Simulation summary

We ran r²SCAN on HfTi4N6 [Cmcm] and found that its imaginary part of the interband dielectric function at 0.5 eV is 22, its imaginary part of the interband dielectric function at 0.75 eV is 18, its imaginary part of the interband dielectric function at 1 eV is 16, its imaginary part of the interband dielectric function at 1.25 eV is 14, its imaginary part of the interband dielectric function at 1.5 eV is 5.8 and its imaginary part of the interband dielectric function at 2 eV is 2.3.

When AgAu2 [Immm, #71] is calculated with r²SCAN, the imaginary part of the interband dielectric function at 0.5 eV is 30, the imaginary part of the interband dielectric function at 0.75 eV is 22, the imaginary part of the interband dielectric function at 1 eV is 17, the imaginary part of the interband dielectric function at 1.25 eV is 6.5, the imaginary part of the interband dielectric function at 1.5 eV is 3.5 and the imaginary part of the interband dielectric function at 2 eV is 1.4.